| Formula | Space group | Method | Result |
|---|---|---|---|
| Ca2RhZn | #38 | DFT (r2SCAN) | imaginary part of the interband dielectric function at 3 eV 8.2; imaginary part of the interband dielectric function at 5 eV 2.9 |
| Ca2Ag3GaAl4 | P-4m2 | DFT (r2SCAN) | imaginary part of the interband dielectric function at 3 eV 12; imaginary part of the interband dielectric function at 5 eV 4.3 |
| Y2PdPt5 | #55 | DFT (r2SCAN) | imaginary part of the interband dielectric function at 0.5 eV 26; imaginary part of the interband dielectric function at 0.75 eV 15; imaginary part of the interband dielectric function at 1 eV 10; imaginary part of the interband dielectric function at 1.25 eV 11; imaginary part of the interband dielectric function at 1.5 eV 21; imaginary part of the interband dielectric function at 2 eV 23 |
| MgZr3N4 | #139 | DFT (r2SCAN) | imaginary part of the interband dielectric function at 3 eV 2.2; imaginary part of the interband dielectric function at 5 eV 4.9 |
| Y3Pt8Cu | #160 | DFT (r2SCAN) | imaginary part of the interband dielectric function at 3 eV 12; imaginary part of the interband dielectric function at 5 eV 6.6 |
| YZnSi | #194 | DFT (r2SCAN) | imaginary part of the interband dielectric function at 0.5 eV 8.0; imaginary part of the interband dielectric function at 0.75 eV 5.9; imaginary part of the interband dielectric function at 1 eV 5.9; imaginary part of the interband dielectric function at 1.25 eV 9.5; imaginary part of the interband dielectric function at 1.5 eV 13; imaginary part of the interband dielectric function at 2 eV 16 |
| Sr2Pd3Zn | #194 | DFT (r2SCAN) | imaginary part of the interband dielectric function at 0.5 eV 46; imaginary part of the interband dielectric function at 0.75 eV 56; imaginary part of the interband dielectric function at 1 eV 34; imaginary part of the interband dielectric function at 1.25 eV 19; imaginary part of the interband dielectric function at 1.5 eV 18; imaginary part of the interband dielectric function at 2 eV 15 |
| V2GeC | P63/mmc | DFT (r2SCAN) | imaginary part of the interband dielectric function at 0.5 eV 30; imaginary part of the interband dielectric function at 0.75 eV 53; imaginary part of the interband dielectric function at 1 eV 50; imaginary part of the interband dielectric function at 1.25 eV 34; imaginary part of the interband dielectric function at 1.5 eV 23; imaginary part of the interband dielectric function at 2 eV 19 |